Calculated properties

We ran PBEsol ΔSCF on r²SCAN+rVV10 geometries on a C atom (in a molecule with no bond to the surface; bonded to 3 H and Si; one of 3 alike) of intact adsorbed trimethyl(pyrrolidino)silane on Ru(0001) with 1 ML of H in fcc sites (θ = 0.99 nm⁻²) (remark: its lab check passed, but had no case like this; the hole is probably overscreened in this small cell) and found that its core-level C 1s binding energy (from the Fermi level, calibrated to one measured line) is 283.78 eV.
When gaseous WF5(NH2) (name: amidopentafluorotungsten) is calculated with G0W0@ωB97X-D3(BJ)//ωB97X-D3(BJ) (remark: not checked against measurements), the binding energy of occupied level 1 (counted from the highest, with levels of like energy grouped) is 11.8 eV, the binding energy of occupied level 2 (counted from the highest, with levels of like energy grouped) is 14.5 eV, the binding energy of occupied level 3 (counted from the highest, with levels of like energy grouped) is 14.5 eV, the binding energy of occupied level 4 (counted from the highest, with levels of like energy grouped) is 14.9 eV, the binding energy of occupied level 5 (counted from the highest, with levels of like energy grouped) is 15.4 eV and the binding energy of occupied level 6 (counted from the highest, with levels of like energy grouped) is 16.3 eV.
When IrF6 on Al/Ir-terminated IrAl(110) with 3.9 preadsorbed C2H5 per nm² (surface cell area 1.02 nm²) is calculated with rev-vdW-DF2, the shortest bond from adsorbate Ir to surface Ir is 2.82 Å, the shortest bond from adsorbate F to surface Al is 1.78 Å and the longest Ir-F bond length within the adsorbate is 2.27 Å.
When Ir(acac)(CO)2 coadsorbed with preadsorbed B (2.2 per nm²) on Ir(211) (1.82 nm² cell, acac: acetylacetonate) is calculated with optB88-vdW//rev-vdW-DF2 (remark: the same calculation in rev-vdW-DF2 missed its lab check on clean surfaces; it binds differently on the clean surface), the change in adsorption energy from the clean surface (positive if weaker) is 0.70 eV.
When (Al, P)-codoped t-HfO2 (P42/nmc) with dopants on 9.38% and 9.38% of cation sites, respectively (fully relaxed Hf26Al3P3O64 supercell, one special quasi-random structure) is calculated with HSE06 on r²SCAN+rVV10 geometries (remark: not checked against measurements; the tetragonal cell is distorted, and is tetragonal only on average), the calculated band gap (counting any defect levels) is 5.88 eV.
When a gallium vacancy near the interface of Al2SiO5 with the (0001) surface of GaN (6.1-Å depth in GaN relative to interface 1, (0001) (Ga-polar) GaN face adjoining Al2SiO5, bonded to 4 N atoms) is calculated with HSE06 (remark: one site in one model), the net spin moment (charge state 0) is 3 μB, the shortest distance across the vacancy, N-N (charge state 0) is 3.43 Å and the largest Hirshfeld spin of one atom, on N (charge state 0) is 0.65 μB.
We ran PBEsol on r²SCAN geometries on an Re atom dissolved interstitially in amorphous TiSi (inserted into the largest voids, then relaxed, average over sites) (remark: not checked against measurements; a learned potential made the glass) and found that its solution energy (against bulk Re) is 0.10 eV.
When an O atom (in C6H14O3V; bonded to C and V; accepting an H bond from O; one of 2 alike) of the adsorbed product of the step O-H* + VO(OiPr)3 → O-VO(OiPr)2* + iPrOH on hydroxylated α-Al2O3(0001) surface with 15.3 bridging OH groups per nm² (θ = 0.73 nm⁻²) is calculated with PBEsol ΔSCF on r²SCAN+rVV10 geometries (remark: not checked against measurements; the product may have lower forms), the core-level O 1s binding-energy shift (relative to O bonded to C and V in gaseous VO(OiPr)3) is -0.85 eV.
We ran r²SCAN on HSE06 geometries on a Li–N defect pair (Li_i–N_O) in α-quartz silica (charge +1, spin 1/2, about C1 symmetry, nucleus: O with 2 Si at 1.59 to 1.62 Å, 2.71 Å from the atom with the most spin) (remark: in a test radical the isotropic part was over 25% off the all-electron value) and found that its isotropic ¹⁷O hyperfine coupling a is -5.92 MHz and its axial ¹⁷O hyperfine coupling b (A∥ = a + 2b) is -4.53 MHz.
When an I-for-Se substitution in 2H-molybdenum diselenide is calculated with G₀W₀@r²SCAN + r²SCAN+rVV10 relaxation energies (remark: not converged with the cell's size; not checked against measurements), the transition level above valence band (+1/0) is 1.01 eV.
When an O atom (bonded to 1 In, 1 Ga and 1 Zn; 3.37 Å from the defect) at interstitial H (charge -1; as a hydroxyl; nearest metals Ga at 2.2 Å, Zn at 2.4 Å, Zn at 2.5 Å, Ga at 2.5 Å and Zn at 2.6 Å) in amorphous In-Ga-Zn oxide (In:Ga:Zn = 1:2:1) is calculated with HSE06 on r²SCAN geometries (remark: such values missed their lab check; a learned potential made the glass; metals trap two of the electrons, and in HSE06 such forms are almost never as stable as charge +1; includes a lasting rearrangement of the glass), the quadrupole coupling C_Q of ¹⁷O is 5.62 MHz.
When a Sc–Sc defect pair (Sc_Zr–Sc_Zr) in monoclinic zirconium dioxide (minimum-energy configuration at every charge state) is calculated with DD-r²SCAN (remark: the pair may not be bound; not checked against measurements), the relaxation volume (charge -2, Fermi level at the valence band top) is 1.8 Å³, the relaxation volume (charge -2, Fermi level at the conduction band bottom) is 1.2 Å³, the slope of the formation energy with tensile biaxial strain in the (001) plane (charge -2, Fermi level at the valence band top) is -59 meV/% and the slope of the formation energy with tensile strain under uniaxial stress along [100] (charge -2, Fermi level at the valence band top) is -86 meV/%.